- AcHI (R-3m): r2SCAN+rVV10 mean Bader charge on actinium atoms 1.54 e, mean Bader charge on hydrogen atoms -0.82 e, mean Bader charge on iodine atoms -0.71 e
- cesium hexafluoroosmate(V) (R-3): r2SCAN first-neighbor distance r(Os–F) 1.89 angstrom, first-neighbor distance r(Cs–F) 3.11 angstrom
- RhPS (P213): r2SCAN principal EFG component Vzz at the Rh site -4.14 ×10²¹ V/m², Rh quadrupolar asymmetry parameter ηQ 0.00, principal EFG component Vzz at the P site 9.58 ×10²¹ V/m², P quadrupolar asymmetry parameter ηQ 0.00, principal EFG component Vzz at the S site 8.23 ×10²¹ V/m², S quadrupolar asymmetry parameter ηQ 0.00
- Ga2ZnNi5 (I4/mmm): r2SCAN first-neighbor distance r(Ni–Ga) 2.43 angstrom, Ni–Ni nearest-neighbor distance 2.46 angstrom, first-neighbor distance r(Ni–Zn) 2.46 angstrom
- HfScC (Pmmn): r2SCAN Im ε_inter at ħω = 0.5 eV 9.9, Im ε_inter at ħω = 0.75 eV 18, Im ε_inter at ħω = 1 eV 26, Im ε_inter at ħω = 1.25 eV 22, Im ε_inter at ħω = 1.5 eV 19, Im ε_inter at ħω = 2 eV 11
- orthorhombic-I zirconia: HSE06 computed bandgap energy 5.17 eV [measured: ZrO2 (phase not stated): band gap = 5.6 eV (nominal reported gap)]
- hcp Gd (P63/mmc): r2SCAN unscreened Drude plasma energy 3.04 eV, minimum unscreened ħω_p over polarizations 2.87 eV, first (lowest) plasmon energy 11.65 eV, Q_LSP (−ε′/ε″) at 633 nm 0.21, percentage of solar radiation absorbed by an opaque slab 44 %, T_vis of a 10 nm film 29 %
- ZnRhZr6 (R-3): r2SCAN elastic tensor component C11 157 GPa, elastic tensor component C12 59.8 GPa, elastic tensor component C13 83.3 GPa, elastic tensor component C33 180 GPa, elastic tensor component C44 25.5 GPa, elastic tensor component C14 12.1 GPa
- K3RhCl6 (P21/c): r2SCAN+rVV10 avg. Bader vol. (K) 20.7 Å³, avg. Bader vol. (Rh) 13.3 Å³, avg. Bader vol. (Cl) 29.8 Å³
- AuPtYCa (Amm2): r2SCAN Ca 3d PDOS at EF (states/eV/Ca atom) 0.44, Y 4d PDOS at EF (states/eV/Y atom) 1.04, Pt 5d PDOS at EF (states/eV/Pt atom) 0.14, Au 5d PDOS at EF (states/eV/Au atom) 0.053
- IrTa4 (I4/m): r2SCAN first-neighbor distance r(Ta–Ir) 2.80 angstrom
- MnPdTe (F-43m): r2SCAN occupation n_5p per Te atom 4.6, mean energy of the filled tellurium 5p states measured from the Fermi level -4.54 eV
- Al9Mn3Y2 (Cmcm): r2SCAN Y 4d PDOS at EF (states/eV/Y atom) 0.29, Mn 3d PDOS at EF (states/eV/Mn atom) 0.75, Al 3p PDOS at EF (states/eV/Al atom) 0.13
- Nb2TmK3O8 (P-3m1): r2SCAN shifted to the HSE06 gap refractive index for 589 nm light polarised normal to the c axis 1.78, index of refraction for c-polarized light (589 nm) 1.86
- HfLiCsS3 (Cmcm): r2SCAN average electron effective mass 0.58 m0
- Ba3Au2Al7 (R-3m): r2SCAN avg. Bader vol. (Ba) 26.1 Å³, avg. Bader vol. (Au) 30.5 Å³, avg. Bader vol. (Al) 20.5 Å³
- TiCr4CuSe8 (F-43m): r2SCAN enthalpy of formation -0.84 eV per atom
- Al3Ga3Zn (P63/m): r2SCAN σ_abs/V for a small spherical nanoparticle in water at λ = 400–700 nm 1.0 μm²/μm³, σ_abs/V for a small spherical nanoparticle in water at λ = 700–1350 nm 0.25 μm²/μm³
- rock-salt HoTe (Fm-3m): r2SCAN+rVV10 λ at the reflectance dip 450 nm, reflectance at the dip 10 %
- AuTh (Cmcm): r2SCAN enthalpy of formation -0.67 eV per atom
- Co6Ti7 (R-3m): r2SCAN compression modulus 161 GPa
- NpY3Cs3Se8 (R-3m): r2SCAN+rVV10 average electron effective mass 3.70 m0
- La2Ir3AlSi4 (P-4m2): r2SCAN Im ε_inter at ħω = 3 eV 11, Im ε_inter at ħω = 5 eV 11
- titanite-type CaGe2O5 (C2/c): r2SCAN occupation n_4s per Ge atom 0.6, occupied Ge 4s band centre relative to the VBM -7.72 eV, occupation n_4p per Ge atom 1.0, occupied Ge 4p band centre relative to the VBM -4.60 eV, occupation n_2p per O atom 5.1, occupied O 2p band centre relative to the VBM -2.57 eV